{"formula": "Li4O3H3Cl", "sg": "P2_1/m, No. 11", "xc": "r2SCAN", "electron density of states mass [m_e]": 0.61, "effective density of conduction states at 300 K [per cm³]": 1.2e+19, "distance to the next conduction band [eV]": 1.48, "hole mass [m_e]": 11, "hole density of states mass [m_e]": 8.8, "effective density of valence states at 300 K [per cm³]": 6.6e+20}